Simulation summary

Formula  Space group  Functional  Remark  Result
Ba2Ir2Zn  Immm, #71  r2SCAN  -  computed band gap with spin-orbit coupling 0.00 eV
Cs2MgGeTe4  I-42m  r2SCAN+rVV10  -  energy above hull 4 meV/atom; cohesive energy 3.06 eV/atom; density 4.82 g/cm³; formation energy with spin-orbit coupling -0.877 eV/atom
Y3Pd3InAl2  Amm2  r2SCAN  -  quadrupole coupling size (Al) 1.45 MHz; highest NQR line (Al) 0.405 MHz
MnRh3S4  P-43m, #215  r2SCAN  -  largest spin moment within a sphere 1.54 μB
Ba2Ti4O9F2  C2/m, #12  r2SCAN with spin–orbit coupling  -  valence spin splitting 0.00 meV; valence spin splitting coefficient α 0.00 eV Å; conduction spin splitting 0.00 meV; conduction spin splitting coefficient α 0.00 eV Å
YCuP2  Fmm2, #42  r2SCAN  -  interband ε2 (3 eV) 15; interband ε2 (5 eV) 9.0
C12H32Au2Cl8N2O6  P-1  HSE06  -  computed least direct gap 2.67 eV; computed band gap with spin-orbit coupling 2.71 eV; computed least direct gap with spin-orbit coupling 2.73 eV
Pd8Sn2Bi  C2/m, #12  r2SCAN  -  electrons per atom (filled shells, Bi 6s) 1.7; band centre from the Fermi level (filled shells, Bi 6s) -11.39 eV; electrons per atom (filled shells, Bi 6p) 3.1; band centre from the Fermi level (filled shells, Bi 6p) -4.05 eV
Pb3GaCl7  C2/m, #12  r2SCAN with spin–orbit coupling  -  valence spin splitting 0.00 meV; valence spin splitting coefficient α 0.00 eV Å; conduction spin splitting 0.00 meV; conduction spin splitting coefficient α 0.00 eV Å
Ca2IrPd3As4  P-4m2, #115  r2SCAN  -  volume 18.8 Å³ per atom
MgIn12Sn3  P4/mmm, #123  r2SCAN  -  unscreened plasma energy of free electrons 7.60 eV; least unscreened plasma energy over polarisations 6.89 eV; lowest plasmon 11.52 eV; plasmonic quality −ε1/ε2 at 633 nm 2.2; sunlight absorbed by an opaque piece 11 %; daylight through a 10 nm film 13 %
SrAgVO4  P21/m, #11  r2SCAN  elastically unstable  elastic constant (C46) -14.1 GPa